Computed values

HSE06 gives Y on Hf's site in HfO2 (Pca21) (charge +1, spin 1, about C1 symmetry, nucleus: O with 2 Hf at 2.02 to 2.12 Å and 1 Y at 2.41 Å, 2.33 Å from the atom with the most spin) (remark: a lower, rearranged state exists; the defect's images may have set the spin's place; the electron may be partly the host's own) a Fermi contact hyperfine coupling a_iso of ¹⁷O of -21.4 MHz, a ¹⁷O dipolar hyperfine coupling T (A∥ = a_iso + 2T) of -29.8 MHz, an electric quadrupole interaction constant eQV_zz/h of O-17 of -6.15 MHz, a ηQ of 0.47, a net unpaired spin inside the atomic Voronoi polyhedron of 0.372 electrons and an integrated s spin density inside the atomic PAW sphere of 0.008 electrons.
DD-PBE0 on HSE06 geometries gives Co on Zr's site in monoclinic ZrO2 (P21/c) (charge 0, spin 5/2, about C1 symmetry, nucleus: O with 1 Co at 2.06 Å and 3 Zr at 2.13 to 2.24 Å, 2.06 Å from the atom with the most spin) a Fermi contact hyperfine coupling a_iso of ¹⁷O of -10.7 MHz, a ¹⁷O dipolar hyperfine coupling T (A∥ = a_iso + 2T) of -2.95 MHz, an electric quadrupole interaction constant eQV_zz/h of O-17 of -1.93 MHz and a net unpaired spin inside the atomic Voronoi polyhedron of 0.087 electrons.